Calculated properties

- zinc-blende GaAs (F-43m), As on Ga's site next to Be on Ga's site, charge 0, spin 1/2, about Cs symmetry, nucleus: As with 4 As at 2.52 to 2.58 Å, part of the defect, 2.58 Å from the atom with the most spin: DD-PBE0 on HSE06 geometries (remark: the isotropic part lacks core polarization) ⁷⁵As isotropic hfcc 2554 MHz, axial component T of the As-75 hyperfine tensor (A∥ = a_iso + 2T) 2.34 MHz